First-principles data

[r2SCAN+rVV10] hydrogen-terminated germanium (110) with one Ge-H bond per top-layer atom, etch step (*Ge)(*GeH)2GeH + HCl(g) → (*Ge)(*GeH)2GeCl + H2(g) (HCl replacing H), A_cell = 1.36 nm²: Ge-Cl distance at the transition state (a bond that the reaction forms) = 2.89 Å, H-H distance at the transition state (a bond that the reaction forms) = 0.87 Å, Cl-H distance at the transition state (a bond that the reaction breaks) = 1.77 Å, Ge-H distance at the transition state (a bond that the reaction breaks) = 1.91 Å, lower bound on the transition state's imaginary frequency = 795 cm-1